DFT results

compound  system  method  remark  result
a-Si3N4 with 4.3 NH2/nm² and 4.3 NH/nm²  reaction N-H* + Hf(NO3)4 → N-Hf(NO3)3* + HNO3 at a full inhibitor layer of acetic acid (bound by AcOH + NH2* → C2H3O2* + NH3; 4.3 per nm²), supercell area 1.16 nm², p_gas = 10 Pa  transition-state theory on optB88-vdW//r2SCAN+rVV10  not checked against measurements; from a constrained structure, not a true saddle; its edge-sharing tetrahedra may be unusually reactive; one patch of a glass that a learned potential made; the slab has a lower form; with estimated vibrations  Arrhenius activation energy referenced to the adsorbed state at 250 °C 1.78 eV; lg(k/s⁻¹) for the reaction starting from the adsorbed state, 250 °C -4.1; log10 of the backward rate constant (s⁻¹) at 250 °C 12.3; log10 of the fraction of impinging molecules that react at 250 °C -11.8
methylated amorphous SiO2 (a model of SiOCH), with 2.8 Si-CH3 and 1.4 OH per nm²  reaction OH* + PhCOOH → C7H5O2* + H2O (PhCOOH = benzoic acid), 1.45 nm² cell, gas at 10 Pa  transition-state theory on HSE06-D3(BJ)//r2SCAN+rVV10  r2SCAN+rVV10 missed its lab check on sticking probabilities; one patch of a glass that a learned potential made; the slab may have a lower form  Arrhenius activation energy referenced to the adsorbed state at 250 °C 1.10 eV; lg(k/s⁻¹) for the reaction starting from the adsorbed state, 250 °C 1.8; log10 of the backward rate constant (s⁻¹) at 250 °C 3.4; log10 of the fraction of impinging molecules that react at 250 °C -8.2
clean W(110)  reaction Zr(NMe2)4 → C8H23N4Zr* + H* (by C-H scission; Zr(NMe2)4 = tetrakis(dimethylamido)zirconium) at a full inhibitor layer of bis(dimethylamino)dimethylsilane (bound by SiMe2(NMe2)2 → SiC4H12N* + C2H6N*; 1.3 per nm²), supercell area 1.48 nm², p_gas = 10 Pa  transition-state theory on optB88-vdW//r2SCAN+rVV10  not checked against measurements; with estimated vibrations  Arrhenius activation energy referenced to the adsorbed state at 250 °C 1.51 eV; lg(k/s⁻¹) for the reaction starting from the adsorbed state, 250 °C -6.6; log10 of the fraction of impinging molecules that react at 250 °C -17.4
clean Ru(0001)  reaction HfCp(NMe2)3 → C11H22HfN3* + H* (by C-H scission; HfCp(NMe2)3 = (cyclopentadienyl)tris(dimethylamido)hafnium) at a full inhibitor layer of 1-hexyne (bound by BuCCH → C6H9* + ½ H2; 6.3 per nm²), supercell area 1.57 nm², p_gas = 10 Pa  transition-state theory on r2SCAN+rVV10  not checked against measurements; from a constrained structure, not a true saddle; with estimated vibrations  Arrhenius activation energy referenced to the adsorbed state at 250 °C 8.52 eV; log10 A (s⁻¹), reaction from the adsorbed state, 250 °C 8.4; lg(k/s⁻¹) for the reaction starting from the adsorbed state, 250 °C -73.7; log10 of the fraction of impinging molecules that react at 250 °C -87.9
a-Al2O3 slab with 7.2 surface OH per nm²  reaction OH* + Si(nBu)(OH)3 → C4H11O3Si* + H2O (Si(nBu)(OH)3 = butyltrihydroxysilane), supercell area 1.11 nm², p_gas = 10 Pa  transition-state theory on r2SCAN+rVV10  this method missed its lab check on sticking probabilities; one patch of a glass that a learned potential made; the slab has a lower form; with estimated vibrations  Arrhenius activation energy referenced to the adsorbed state at 250 °C 0.45 eV; log10 A (s⁻¹), reaction from the adsorbed state, 250 °C 13.8; lg(k/s⁻¹) for the reaction starting from the adsorbed state, 250 °C 9.4; log10 of the backward rate constant (s⁻¹) at 250 °C 13.0; log10 of the fraction of impinging molecules that react at 250 °C -0.1